Calculated properties

| compound | symmetry | system | method | remark | result |
|---|---|---|---|---|---|
| amorphous HfO2 layer between (001)-oriented Ti3AlC electrodes | - | O atom (bonded to 1 Ti at 2.04 Å and 2 Hf at 2.04 to 2.08 Å; 2.4 Å from the defect's centre; 2.2 Å into the amorphous HfO2 from the electrode's outer plane) at interstitial H (0.9 Å outside the electrode's outer plane) in a stack | DFT (r2SCAN) | one small model of the interface; the stack's own moments are left out | Bader charge on O in the ground state -1.38 e; change in the atom's electron count on creating its core hole, for bands within about 1 eV of the Fermi level 0.00 |
| zircon-type HfO4Si | - | Y–Si defect pair (Y_Hf–Si_Hf), charge -1 | DFT (r2SCAN) | - | net atomic charge from Bader analysis for one O atom 3.0 Å from the center of the defect -1.51 e; net atomic charge from Bader analysis for one O atom 3.1 Å from the center of the defect -1.54 e; O Bader charge averaged over 2 atoms located 3.2 Å from the center of the defect -1.50 e; net atomic charge from Bader analysis for one O atom 3.8 Å from the center of the defect -1.50 e; O Bader charge averaged over 2 atoms located 3.9 Å from the center of the defect -1.47 e; net atomic charge from Bader analysis for one O atom 4.1 Å from the center of the defect -1.48 e |
| hexagonal La2O3 | P-3m1 | Cu on La's site, charge -2, atom: O with 3 La at 2.30 to 2.33 Å, 2.5 Å from the defect | DFT (r2SCAN) | - | ground-state Bader charge of O -1.34 e; change in O Bader charge relative to the perfect crystal 0.03 e |
| MgO | Fm-3m | F–B defect pair (F_O–B_Mg), charge +2 | DFT (r2SCAN) | - | O Bader charge averaged over 2 atoms located 1.8 Å from the center of the defect -1.66 e; Mg Bader charge averaged over 2 atoms located 2.3 Å from the center of the defect 1.67 e; net atomic charge from Bader analysis for one O atom 2.6 Å from the center of the defect -1.66 e; Mg Bader charge averaged over 2 atoms located 2.7 Å from the center of the defect 1.67 e; net atomic charge from Bader analysis for one Mg atom 2.9 Å from the center of the defect 1.66 e; net atomic charge from Bader analysis for one Mg atom 3.5 Å from the center of the defect 1.67 e |